cubic WRh$_{3}$ (space group Pm$\bar{3}$m) by vdW-DF3-opt2 (remark: doubtful: it includes the strain energy of another functional's geometry) → formation energy -0.24 eV per atom
hexagonal CeRh$_{3}$B$_{2}$ (space group P6/mmm) by DFT (r2SCAN) → D(E) averaged from about 0.4 eV below to about 0.4 eV above E$_{F}$ 0.571 states/eV per atom, spin polarization near E$_{F}$ 27.84 %, maximum atom-resolved spin moment 0.911 Bohr magnetons; vs measured: ordered moment 0.56 μB (CeCo3B2 type, for Ce, localized Ce 4f contribution only, polarized neutron diffraction)
tetragonal Hf$_{5}$Si$_{4}$ (space group P4$_{1}$2$_{1}$2), Ti$_{Hf}$ center (6-fold site), 1 in 20 by DFT (r2SCAN) → D(E) averaged from about 0.4 eV below to about 0.4 eV above E$_{F}$ 0.482 states/eV per atom
Nb4GaTe6Se2 (space group Imm2), neutral Te-on-Nb antisite (next to 3 Nb, 1 Se and 5 Te), 26-atom cell by DFT (PBEsol) → D(E) averaged from about 0.4 eV below to about 0.4 eV above E$_{F}$ 0.417 states/eV per atom
trigonal ZrVI$_{6}$ (space group P$\bar{3}$1m), Br$_{I}$ center, 1 in 18 by DFT (LDA) (remark: not the ground state; doubtful: the moment doesn't fit the electron count, so bands are partly filled on this k-mesh) → total spin moment m$_{s}$ of the cell 8.279 Bohr magnetons, maximum atom-resolved spin moment 2.627 Bohr magnetons
Sc2ZrN2 (space group R-3m) by DFT (r2SCAN) → formation energy -1.69 eV per atom
cubic Ta$_{2}$CrRu (space group Fm$\bar{3}$m), Cu$_{Ru}$ center, 1 in 8 by MACE-MPA-0 (machine-learned potential) → energy of substitution 1.74 eV
hexagonal ScNb$_{2}$B$_{6}$ (space group P6/mmm), (10$\bar{1}$0)-oriented surface, 18.6 Å film by DFT (PBEsol) → electron work function 4.93 eV
monoclinic Pt$_{2}$Se$_{3}$Te (space group C2/m), two-dimensional structure, 1 layer by rVV10 → cleavage energy 0.52 J/m²
rhombohedral PbSnPo$_{2}$ (space group R$\bar{3}$m), (11$\bar{2}$0)-oriented surface, 4.6 Å film by DFT (r2SCAN) → electron affinity 3.69 eV
trigonal Ta$_{4}$Nb$_{2}$C$_{3}$ (space group P31m) by DFT (PBEsol) → D(E) averaged from about 0.4 eV below to about 0.4 eV above E$_{F}$ 0.338 states/eV per atom
3R-ScCuO$_{2}$, (11$\bar{2}$0)-oriented surface, 9.6 Å film by vdW-DF3-opt2 → E$_{vac}$ − E$_{VBM}$ 4.72 eV
monoclinic Ba$_{4}$Zn$_{2}$N$_{2}$SbAs (space group Pm) by PET-OMat-S (machine-learned potential) → V/N 28.3 Å3/atom
orthorhombic RbLiBr$_{2}$ (space group Immm), (100)-oriented surface, 6.4 Å film by vdW-DF3-opt2 → computed direct band gap 3.390 eV
MnCu2Ga (space group Fm-3m), (110) surface, 8.3 Å film by hybrid DFT (HSE06) → electron work function 4.44 eV
Cs2PbSnGeTe4 (space group Cm) by hybrid DFT (HSE06) → mixing enthalpy with respect to C2/m Cs$_{2}$PbSn$_{2}$Te$_{4}$ and C2/m Cs$_{2}$PbGe$_{2}$Te$_{4}$ -3.365 meV/atom